Computed values

Compound & Space group & Case & Functional & Result \\
\hline
Li7FeTa8O24 (lithium iron tantalum oxide) & P1 & - & HSEsol & density 7.85 g/cm³; energy above competing phases 129 meV/atom \\
BaTm2S4 (barium thulium sulfide) & Pnma & - & r2SCAN & volume 24.9 Å³/atom \\
Pr-Eu compound PrEu2 & I4/mmm & (107)-oriented surface & r2SCAN & work function 2.81 eV \\
BaSiN2 & Cmce & - & r2SCAN, without spin-orbit coupling, over all directions & electron effective mass 0.98 m_e \\